underdense amorphous InGaZnO₄ of density 5.24 g/cm³, Zn atom (bonded to 5 O; 3.84 Å from the defect) at an O vacancy (charge +2; the missing O was bonded to 2 In, 1 Ga and 1 Zn; nearest metals Zn at 1.9 Å, Ga at 2.0 Å, In at 2.3 Å, In at 3.1 Å and In at 3.6 Å)
functional: HSE06 on r2SCAN geometries
remark: such values missed their lab check; a learned potential made the glass; includes a lasting rearrangement of the glass
⁶⁷Zn quadrupolar coupling constant C_Q: 8.1 MHz